| Formula | Case | Method | Result |
|---|---|---|---|
| AlN (aluminum nitride) | Pd<sub>Al</sub> defect, charge -1, spin 1, about Cs symmetry, nucleus: N with 3 Al at 1.84 to 1.85 Å and 1 Pd at 2.13 Å, 2.13 Å from the atom with the most spin, mean of 2 alike | HSE06 | ¹⁴N isotropic hyperfine coupling constant 11.6 MHz; nitrogen-14 anisotropic hyperfine parameter (A∥ − a)/2 4.89 MHz; e²Qq/h (¹⁴N) 1.89 MHz; asymmetry of the EFG tensor 0.15; site spin magnetisation (Voronoi-cell integration) 0.208 electrons; l = 0 projected spin population in the atom's PAW sphere 0.010 electrons |
| GaN (gallium nitride) | B<sub>Ga</sub>–Mn<sub>Ga</sub> complex, charge 0, spin 2, about C1 symmetry, nucleus: N with 3 Ga at 1.92 to 1.94 Å and 1 Mn at 2.00 Å, 2.0 Å from the atom with the most spin | HSE06 | ¹⁴N isotropic hyperfine coupling constant 2.42 MHz; nitrogen-14 anisotropic hyperfine parameter (A∥ − a)/2 -0.64 MHz; e²Qq/h (¹⁴N) -0.96 MHz; asymmetry of the EFG tensor 0.29; site spin magnetisation (Voronoi-cell integration) 0.042 electrons; l = 0 projected spin population in the atom's PAW sphere 0.003 electrons |
| c-boron nitride | C<sub>B</sub>–V<sub>N</sub> complex, charge +1, spin 1/2, about C3v symmetry, nucleus: N with 1 C at 1.47 Å and 3 B at 1.58 to 1.59 Å, 1.47 Å from the atom with the most spin, mean of 3 alike | HSE06 | ¹⁴N isotropic hyperfine coupling constant 1.28 MHz; nitrogen-14 anisotropic hyperfine parameter (A∥ − a)/2 1.94 MHz; e²Qq/h (¹⁴N) 2.35 MHz; asymmetry of the EFG tensor 0.14; site spin magnetisation (Voronoi-cell integration) 0.021 electrons; p-orbital spin population in the atom's PAW sphere 0.008 electrons |